At the SevenNet-l3i5+D3(BJ) (machine-learned potential) level, tetragonal AsGa$_{2}$InSb$_{2}$ in I-4m2 (+1% strain applied along the [100] axis) shows a strain energy of 0.411 meV/atom and a uniaxial tensile stress (negative in compression) of 0.463 GPa.
According to SevenNet-0 (machine-learned potential), AgCuAl2 in P-6m2 (+3% biaxial strain in the (10-10) plane) has a strain energy of 7.660 meV/atom and a mean in-plane normal stress in the tension-positive convention of 2.646 GPa.
At the MACE-MPA-0 (machine-learned potential) level, orthorhombic tridymite (O$_{2}$Si) in C222$_{1}$ (+0.5% strain applied along the [100] axis) shows a strain energy of 0.080 meV/atom and a uniaxial tensile stress (negative in compression) of 0.320 GPa.
At the rigid-ion Morse (force field) level, rhombohedral ordered Mg$_{0.2}$Zn$_{0.8}$O in R-3m (strained +1.12% in shear between [0001] and [11-20]) shows a strain energy of 0.380 meV/atom and a shearing stress of 1.188 GPa.
According to rev-vdW-DF2, monoclinic ordered Hf$_{0.5}$Zr$_{0.5}$Se$_{2}$ in C2/m (+0.5% isotropic strain within the (100) plane) has a strain energy of 0.535 meV/atom and a mean in-plane normal stress in the tension-positive convention of 0.666 GPa.
According to CHGNet 0.3.0 (machine-learned potential), In3GaSe4 in I-42m (+0.5% biaxial strain in the (001) plane) has a strain energy of 0.129 meV/atom and a mean in-plane normal stress in the tension-positive convention of 0.135 GPa.
According to MEAM (force field), AlN (+3% strain along the [11-20] axis, no transverse cell relaxation) has a strain energy of 8.438 meV/atom and a uniaxial tensile stress (negative in compression) of 8.088 GPa.
At the PET-OMat-S (machine-learned potential) level, monoclinic Ag$_{5}$CuSn$_{2}$ in Pm (+3% isotropic strain within the (001) plane) shows a strain energy of 5.186 meV/atom and a mean in-plane normal stress in the tension-positive convention of 1.803 GPa.
According to PBE, tetragonal AsNb in I4$_{1}$md (+1.2% isotropic strain within the (001) plane) has a strain energy of 3.877 meV/atom and a mean in-plane normal stress in the tension-positive convention of 3.164 GPa.
At the MACE-MPA-0 (machine-learned potential) level, tetragonal FeGeIr$_{2}$Ni$_{4}$ in P4/mmm (-1.5% biaxial (100) strain at constant perpendicular cell length) shows a strain energy of 9.476 meV/atom and a mean in-plane normal stress in the tension-positive convention of -8.637 GPa.
According to PET-MAD-S 1.6+D3(BJ) (machine-learned potential), 2H-AgGaO2 in P63/mmc (-3.6% biaxial strain in the (0001) plane, other dimensions held) has a strain energy of 36.72 meV/atom and a mean in-plane normal stress in the tension-positive convention of -15.12 GPa.
At the PBEsol level, rhombohedral ordered Mg$_{0.5}$Zn$_{0.5}$O in R-3m (-0.75% strain applied along the [0001] axis) shows a strain energy of 0.493 meV/atom and a uniaxial tensile stress (negative in compression) of -2.030 GPa.